Compound & Symmetry & Functional & Remark & E$_{form}$ [eV per atom] \\
\hline
Sr$_{3}$Sb$_{2}$O$_{4}$Te$_{2}$ & R-3m, no. 166 & MACE-MPA-0+D3(BJ) (machine-learned potential) & - & -1.74 \\
MgSc$_{2}$ZrO$_{6}$ & R3, no. 146 & MACE-MPA-0 (machine-learned potential) & - & -3.43 \\
Zn$_{2}$GaSn & Pmma, no. 51 & DFT-LDA & doubtful: it includes the strain energy of another functional's geometry & 0.10 \\
TiV3Mo8 & P-4m2 & PET-OMat-S (machine-learned potential) & - & 0.27 \\
SrN & C2/m & r2SCAN meta-GGA & - & -0.68 \\
Y$_{2}$BiO$_{2}$ & I4/mmm, no. 139 & r2SCAN meta-GGA & - & -2.99 \\
V$_{4}$CrSe$_{4}$ & I4/m, no. 87 & BLYP & doubtful: it includes the strain energy of another functional's geometry & -0.55 \\
CrFe$_{2}$Al & F-43m, no. 216 & GGA-PBEsol & doubtful & -0.06 \\
Cu$_{2}$TiN$_{2}$ & P-3m1, no. 164 & WC & doubtful: it includes the strain energy of another functional's geometry & -0.45 \\
P2S2Se & R-3m & DFT-LDA & - & -0.17 \\
In$_{2}$ZnSnSe$_{4}$ & I-42m, no. 121 & SevenNet-0 (machine-learned potential) & - & -0.41 \\
InAl5P5Sb & Cm & r²SCAN+D3(BJ) & doubtful: it includes the strain energy of another functional's geometry & -0.55 \\
Li$_{2}$C$_{2}$N$_{2}$SeS & Pm, no. 6 & r2SCAN meta-GGA & doubtful: it includes the strain energy of another functional's geometry & -0.41 \\
Zr$_{2}$TiPd$_{2}$Si$_{3}$ & Cmc2$_{1}$, no. 36 & optPBE-vdW & doubtful: it includes the strain energy of another functional's geometry & -0.82 \\
RbBiV$_{2}$O$_{6}$ & I-42m, no. 121 & r2SCAN meta-GGA & - & -2.12 \\
Ni5Cu3 & R-3m & DFT-LDA & doubtful: it includes the strain energy of another functional's geometry & 0.03 \\